{"compound": "hexagonal MoC", "space_group": "#187", "system": "point defect Cu_Mo, chemical potentials bounded by the elemental phases or spontaneous vacancy formation, competing compounds not considered", "method": "PBEsol on r2SCAN geometries", "remark": "not checked against measurements", "Cu impurity formation energy in the Mo-rich limit, referenced to bulk Cu [eV]": 4.16, "Cu impurity formation energy in the C-rich limit, referenced to bulk Cu [eV]": 3.71}
{"compound": "an extra Li atom in borosilicate glass with four B to 15 Si", "system": "charge +1, Fermi level at mid-gap, mean over cells' lowest sites", "method": "HSE06 on r2SCAN geometries", "remark": "not checked against measurements; the glass is a bond-switching model", "solution energy (atomic Li reference) [eV]": -3.47}
{"compound": "amorphous Ta₅₀C₂₅N₂₅ with one added Au atom", "system": "largest-void insertion with ionic relaxation, mean of the per-site values", "method": "PBEsol on r2SCAN geometries", "remark": "not checked against measurements; a learned potential made the glass", "dissolution energy relative to bulk Au [eV]": 1.14}
{"compound": "a-Al₃O₃N", "system": "one He atom, energetically preferred site in one glass model, centered 2.24 Å from the nearest atom of the unperturbed network, closest approach He–O at 2.32 Å", "method": "r2SCAN+rVV10", "remark": "not checked against measurements; a learned potential made the glass", "solution energy E_sol (gas-phase reference, negative = bound) [eV]": 0.34, "ΔZPE of dissolution [eV]": 0.06}
{"compound": "extra Ga atom in porous organosilicate dielectric (SiCOH) with 2 CH3 : 3 Si", "system": "in the 0 charge state, mean over the most stable site of each cell", "method": "r2SCAN+rVV10 on r2SCAN geometries", "remark": "not checked against measurements; the glass is a bond-switching model", "dissolution energy relative to bulk Ga [eV]": 2.45, "solution energy (atomic Ga reference) [eV]": -0.58}
{"compound": "an extra Al atom in amorphous HfSiO4", "system": "charge +1, Fermi level at mid-gap, mean over cells' lowest sites", "method": "HSE06 on r2SCAN geometries", "remark": "not checked against measurements; a learned potential made the glass", "solution energy (atomic Al reference) [eV]": -4.10}
{"compound": "tetragonal CuAl₂", "space_group": "#140", "system": "point defect Ge_Cu, chemical potentials bounded by the elemental phases or spontaneous vacancy formation, competing compounds not considered", "method": "r²SCAN", "remark": "not checked against measurements", "Ge impurity formation energy in the Cu-rich limit, referenced to bulk Ge [eV]": 1.29, "Ge impurity formation energy in the Al-rich limit, referenced to bulk Ge [eV]": 0.81}
{"compound": "amorphous Ti₃₇Al₂₇C₃₆ with one added La atom", "system": "largest-void insertion with ionic relaxation, mean of the per-site values", "method": "r²SCAN", "remark": "not checked against measurements; a learned potential made the glass", "dissolution energy relative to bulk La [eV]": 0.35}
{"compound": "interstitial Al in organosilicate glass (SiCOH) with a CH3/Si ratio of 2/3", "system": "in the 0 charge state, mean over the most stable site of each cell", "method": "r2SCAN+rVV10 on r2SCAN geometries", "remark": "not checked against measurements; the glass is a bond-switching model", "dissolution energy relative to bulk Al [eV]": 2.03, "solution energy (atomic Al reference) [eV]": -1.71}
{"compound": "TiAl3", "space_group": "I4/mmm", "system": "interstitial F, most stable site, F next to 2 Al and 1 Ti, F taken from HF with release of H2", "method": "r2SCAN+rVV10 on rescaled r2SCAN geometries", "remark": "not checked against measurements", "solution energy without ZPE correction [eV]": 1.32, "ZPE-corrected solution energy (ZPE from r2SCAN) [eV]": 1.27}
{"compound": "tetragonal TiAlN₂", "space_group": "#141", "system": "point defect Hᵢ, energetically most favorable site, gaseous H₂ as the H reservoir", "method": "RPBE on rescaled r2SCAN geometries", "remark": "not checked against measurements", "solution energy without ZPE correction [eV]": 2.51, "ZPE-corrected solution energy (ZPE from r2SCAN) [eV]": 2.66}
{"compound": "cubic RuTi", "space_group": "#221", "system": "H trapped at a vacancy of Ti, H adjacent to 2 Ru and 2 Ti, including the cost of creating the Ti vacancy, relative to gas-phase H₂ and pure titanium", "method": "RPBE on rescaled r2SCAN geometries", "remark": "not checked against measurements; it has a very soft mode at the vacancy, so its vibrations are rough", "ZPE-corrected solution energy (ZPE from r2SCAN) [eV]": 3.17}
{"compound": "trigonal Ta₂N", "space_group": "#162", "system": "point defect Cu_N, most stable of the symmetry-inequivalent sites, chemical-potential limits from the pure elements or the onset of spontaneous vacancies, other compounds neglected", "method": "PBEsol on r2SCAN geometries", "remark": "not checked against measurements", "Cu impurity formation energy in the Ta-rich limit, referenced to bulk Cu [eV]": 3.34, "Cu impurity formation energy in the N-rich limit, referenced to bulk Cu [eV]": 6.51}
{"compound": "OSG network (SiCOH) of composition Si₂₂C₂₂O₃₃H₆₆ with as many CH3 groups as silicon atoms", "system": "one N2 molecule, energetically preferred site in one glass model, centered 2.29 Å from the nearest atom of the unperturbed network, closest approach N–H at 2.69 Å", "method": "r2SCAN+rVV10", "remark": "not checked against measurements; the glass is a bond-switching model", "solution energy E_sol (gas-phase reference, negative = bound) [eV]": -0.19, "ΔZPE of dissolution [eV]": 0.02}
{"compound": "interstitial Cu impurity in hydrogenated silicon carbonitride dielectric (amorphous SiCN:H, [H] = 21 at.%)", "system": "in the 0 charge state, mean over the most stable site of each cell", "method": "HSE06 on r2SCAN geometries", "remark": "not checked against measurements; the glass is a bond-switching model; charge or spin leaves the guest in some cells; the guest binds to a flaw of the glass in some cells; the glass settled further in some cells", "solution energy (atomic Cu reference) [eV]": -2.39}
{"compound": "RuAl", "space_group": "Pm-3m", "system": "Ni on Ru's site", "method": "PBEsol on r2SCAN geometries", "remark": "not checked against measurements", "Ni impurity formation energy, referenced to bulk Ni and bulk Ru [eV]": -0.32}